Computed values

| Compound | Symmetry | Case | Functional | Remark | Result | observed |
|---|---|---|---|---|---|---|
| Al2FeSc | P4/mmm | (110) face, 6.2 Å thick layer | rMS-RPBEl | - | magnetic moment 0.64 μB/atom | - |
| MoTaSi | - | film with its surfaces parallel to the (010) planes, ~12 Å thick ({100} of the parent tetragonal lattice) | vdW-DF2 | - | density of states within about 0.2 eV of the Fermi level 0.825 states/eV per atom | - |
| GaF3 | - | film with its surfaces parallel to the (10-10) planes, thickness ≈ 7 Å | HSE | - | ionization potential 11.39 eV | - |
| CuSr2P2O8 | C2/m | neutral oxygen vacancy (site 1 of 3), 26-atom host supercell, chemical potentials taken from the elemental phases | r²SCAN | not the ground state | formation energy 4.84 eV | - |
| OsOCl2 | Immm | 2D form, 3 ML | HSE06+D3(BJ) | - | calculated band gap 0.00 eV | - |
| Fe4YbGe2 | P4_2/mnm | (100) face, 3.5 Å thick layer | GGA-PBEsol | - | surface energy 1.94 J/m2 | - |
| BaRh6Ge4 | P-6m2 | neutral N interstitial, 33-atom cell | GGA-PBEsol | - | density of states within about 0.4 eV of the Fermi level 0.410 states/eV per atom | - |
| Al2GaInO6 | C2/c | - | r²SCAN+D3(BJ)-ATM | - | electron effective mass 0.35 m_e | - |
| Tl2RbF7 | Cmmm | (100) face, 6.9 Å thick layer | HSE | - | ionization potential 9.73 eV | - |
| Ga3InP2As2 | P3m1 | neutral phosphorus vacancy (next to 1 Ga and 3 In), calculated in a cell of 32 atoms | r²SCAN | - | mean outward shift of the defect site's first shell of neighbours -0.159 Å; largest shift of a host atom 0.355 Å | - |
| Al5Co2 | P6_3/mmc | tungsten incorporated on the cobalt sublattice (12-fold site), 1-in-8 replacement | LDA | doubtful: it includes the strain energy of another functional's geometry | substitution energy 2.36 eV | - |
| Al2GeTe | I-42d | (110) surface, 14.8 Å film | SCAN | - | ionization potential 5.00 eV | - |
| CaIrO3 | Cmcm | - | r²SCAN | - | spin polarisation near the Fermi level -57.81 % | - |
| GaY8Ge3Te4 | R-3m | tin incorporated on the germanium sublattice, 1-in-6 replacement | GGA-PBEsol | - | substitution energy 0.58 eV | - |
| YbK2CsP2O8 | P-3m1 | nitrogen incorporated on the oxygen sublattice (site 1 of 2), 1-in-16 replacement | HSE | 4f levels left out; 4f moments left out | calculated widest gap near the Fermi level 3.437 eV; calculated gap between filled and empty levels 1.910 eV; net spin moment of the cell 1 μB; largest spin moment on one atom 0.553 μB | - |
| Ta2Zr | Fd-3m | neutral hydrogen interstitial, Ta-rich environment, 24 atoms per supercell | r²SCAN+SOC | doubtful: it includes the strain energy of another functional's geometry | formation energy -1.01 eV | - |
| In4ClI3 | Cmmm | - | vdW-DF-cx | - | calculated widest gap near the Fermi level 0.965 eV; calculated gap between filled and empty levels 0.965 eV | - |
| PtCo5Mn6 | Immm | - | GGA-PBEsol | - | magnetic moment 2.08 μB/atom | - |
| Pb2SrO2Cl2 | C2/m | 2D form, 2 ML | HISS | - | ionization potential 7.06 eV | - |
| ZnO | P3m1 | neutral oxygen vacancy (site 1 of 6), calculated in a cell of 36 atoms | mBEEF | - | calculated widest gap near the Fermi level 1.615 eV; calculated gap between filled and empty levels 1.615 eV | undoped ZnO (hexagonal): band gap 3.44 eV (direct, at low temperature) |
| palmierite-type Nb2Ba3O8 | - | sulfur incorporated on the oxygen sublattice (5-fold site), doped with 3.12% sulfur | HSE | - | calculated widest gap near the Fermi level 5.320 eV; calculated gap between filled and empty levels 5.320 eV | - |
| W3VN4 | Pmm2 | molybdenum incorporated on the tungsten sublattice (site 1 of 3), 1-in-12 replacement | SevenNet-0 (machine-learned potential) | - | substitution energy -0.46 eV | - |
| K2H2AlOF5 | Cmcm | cobalt incorporated on the aluminum sublattice, 1-in-4 replacement | DD-PBE0 | - | calculated widest gap near the Fermi level 9.025 eV; calculated gap between filled and empty levels 9.025 eV; net spin moment of the cell 4 μB; largest spin moment on one atom 3.466 μB | - |
| AgAu3Hg4SeS3 | P1 | - | GGA-PBEsol | - | formation energy -0.08 eV/atom | - |
| Hf2IrPd | Cmcm | - | N12 | doubtful: it includes the strain energy of another functional's geometry | formation energy -0.81 eV/atom | - |
| Bi2Sc2K2Se | I4/mmm | neutral scandium vacancy, 35-atom host supercell, chemical potentials taken from the elemental phases | LDA | doubtful: it includes the strain energy of another functional's geometry | formation energy 2.23 eV | - |
| LiRh4GaO8 | F-43m | neutral Ga-on-Rh antisite, 56-atom cell | r²SCAN | - | calculated widest gap near the Fermi level 1.196 eV; calculated gap between filled and empty levels 1.196 eV | - |
| Sc8Ge3BiTe4 | R-3m | neutral germanium on the tellurium site (site 2 of 2), 32-atom host supercell, chemical potentials taken from the elemental phases | r²SCAN+SOC | doubtful: it includes the strain energy of another functional's geometry | formation energy 1.92 eV | - |
| Al4Ga4PAs7 | R3 | indium incorporated on the aluminum sublattice (site 2 of 2), 1-in-8 replacement | r²SCAN | - | lattice constant a 9.851 Å; lattice constant c 12.04 Å; mean distance from the doped site to its 4 nearest neighbours 2.641 Å; change in volume per atom 1.323 % | - |
| Pt5RhAg3 | Fmm2 | - | PET-OMAD-S (machine-learned potential) | - | volume 15.3 Å³/atom | - |
| GaCs3F6 | R-3 | - | PET-MAD-S 1.6 (machine-learned potential) | - | formation energy -3.06 eV/atom | - |
| Cs2RbFeF6 | Fm-3m | (110) surface, 13.0 Å film | LDA | doubtful: it includes the strain energy of another functional's geometry | surface energy 0.37 J/m2 | - |